DFT results

Calculations on Sc2Hf2Ir3 (space group R-3m, No. 166) with r2SCAN yield a lattice constant a of 4.542 Å and a lattice constant c of 22.33 Å.